Simulation summary

- cubic Y2O3 (Ia-3), Al on Y's site next to a vacancy of O, charge -1, spin 1/2, on the Y site with 6 O at a mean 2.28 Å, about C1 symmetry, nucleus: O with 4 Y at 2.25 to 2.31 Å, 4.16 Å from the atom with the most spin: DD-PBE0 on HSE06 geometries ¹⁷O A_iso -7.25 MHz, anisotropic ¹⁷O hyperfine coupling constant b (A∥ = a + 2b) -1.56 MHz, ¹⁷O CQ -0.79 MHz, Voronoi spin population of the atom 0.025 electrons
- monoclinic hafnium oxide, S–Ba complex (S_O–Ba_Hf), charge -1, spin 1/2, on the O site with 3 Hf at a mean 2.08 Å, about C1 symmetry, nucleus: O with 3 Hf at 2.06 to 2.25 Å and 1 S at 2.31 Å, 2.31 Å from the atom with the most spin: HSE06 (remark: this charge is never the stable one) ¹⁷O A_iso -61.4 MHz, anisotropic ¹⁷O hyperfine coupling constant b (A∥ = a + 2b) -48.7 MHz, ¹⁷O CQ -3.14 MHz, nuclear quadrupole coupling asymmetry η 0.27, Voronoi spin population of the atom 0.288 electrons, Ns↑ − Ns↓ in the atom's PAW sphere 0.009 electrons
- corundum (alumina), Y–C complex (Y_Al–C_Al), charge 0, spin 1/2, about C1 symmetry, nucleus: O with 1 C at 1.38 Å, 2 Al at 1.94 to 2.17 Å and 1 Y at 2.29 Å, 1.38 Å from the atom with the most spin: r2SCAN on HSE06 geometries (remark: in a test radical the isotropic part was over 25% off the all-electron value) ¹⁷O A_iso -22.8 MHz, anisotropic ¹⁷O hyperfine coupling constant b (A∥ = a + 2b) -14.8 MHz
- monoclinic ZrO2 (P21/c), Nb on Zr's site next to Si on Zr's site, charge 0, spin 1/2, about C1 symmetry, nucleus: O with 3 Zr at 2.13 to 2.21 Å and 1 Nb at 2.24 Å, 2.24 Å from the atom with the most spin: DD-PBE0 on HSE06 geometries ¹⁷O A_iso 2.02 MHz, anisotropic ¹⁷O hyperfine coupling constant b (A∥ = a + 2b) -2.31 MHz, ¹⁷O CQ -1.38 MHz, Voronoi spin population of the atom 0.028 electrons
- MgO (Fm-3m), B on Mg's site next to Ga on Mg's site, charge +1, spin 1/2, about Cs symmetry, nucleus: O with 1 B at 1.53 Å and 5 Mg at 2.09 to 2.39 Å, 1.53 Å from the atom with the most spin: r2SCAN on HSE06 geometries (remark: this charge is never the stable one; in a test radical the isotropic part was over 25% off the all-electron value) ¹⁷O A_iso -70.4 MHz, anisotropic ¹⁷O hyperfine coupling constant b (A∥ = a + 2b) -6.12 MHz
- ordered Hf0.5Zr0.5O2 (Pc), W–C complex (W_Hf–C_O), polar orthorhombic phase, Hf and Zr in alternate (001) planes, charge +1, spin 1/2, on the O site with 2 Hf and 1 Zr at a mean 2.11 Å, about C1 symmetry, nucleus: O with 1 W at 2.01 Å and 2 Zr at 2.10 to 2.22 Å, 2.78 Å from the atom with the most spin: HSE06 (remark: this charge is never the stable one) ¹⁷O A_iso -6.81 MHz, anisotropic ¹⁷O hyperfine coupling constant b (A∥ = a + 2b) -5.90 MHz, ¹⁷O CQ -3.61 MHz, nuclear quadrupole coupling asymmetry η 0.63, Voronoi spin population of the atom 0.035 electrons, Ns↑ − Ns↓ in the atom's PAW sphere 0.001 electrons